With PET-MAD-S 1.6+D3(BJ) (machine-learned potential), we obtain for zinc-blende CdTe (space group F-43m) (+1.12% shear strain between [001] and [110]) an E(ε) − E(0) of 0.140 meV/atom and a τ of 0.148 GPa.